Compound	Space group	System	Functional	Remark	Result
rhombohedral V6Fe7	R-3m	(10-11) facet, 3.9 Å thick	PBEsol+DMFT	-	calculated VBM–CBM gap 0.00 eV
tetragonal Zr2AgAl2	P4/mbm	neutral Ag on the Zr site (Ag_{Zr}), 40-atom simulation cell, with respect to the elemental phases	PET-MAD-S 1.6 (machine-learned potential)	-	formation energy E_f 1.65 eV
RuPt4NiGe4	Amm2	neutral Ge vacancy (next to 6 Pt and 1 Ru), 30-atom cell, from the pure elements	optB88-vdW	doubtful: it includes the strain energy of another functional's geometry	formation energy E_f 1.83 eV
monoclinic GeO2	C2/m	(100) facet, 13.7 Å thick	DFT-HSE06	-	E_surf 0.76 J/m2